Simulation summary

PET-OMat-S (machine-learned potential) gives an Ag5Cu2(11-20) slab (space group R-3m, no. 166) (slab thickness = 4.2 Å) a surface energy γ of 0.99 J/m^2.

PBEsol predicts that substitutional chromium on the molybdenum site (CrMo) (14-fold site) in Nb4Mo3Fe (space group Pmmm, no. 47) (site fraction 1/12) has a unit cell dimension a of 3.157 angstrom, a b-axis length of 4.455 angstrom, a c lattice constant of 8.876 angstrom, a mean distance between the dopant and its 14 nearest neighbours of 2.886 angstrom and a relative change in volume per atom of -0.772 %.